Formula	System	Method	Remark	s-orbital spin population in the atom's PAW sphere [electrons]	p-orbital spin population in the atom's PAW sphere [electrons]	Atomic d spin population ρd within the PAW radius [electrons]
non-crystalline Ga-Zn oxide of metal composition Ga:Zn = 1:1	Zn atom (neighbours O at 1.90, 1.95 and 2.04 Å; nearest metal Ga at 2.68 Å; 2.38 Å from the defect) at an O vacancy (charge +1; the missing O was bonded to 2 Ga and 1 Zn; nearest metals Ga at 1.6 Å, Ga at 2.0 Å, Zn at 2.4 Å, Zn at 3.1 Å and Zn at 3.2 Å)	LAK on r2SCAN geometries	a learned potential made the glass; this form is never the stable one in HSE06	0.031	0.053	0.021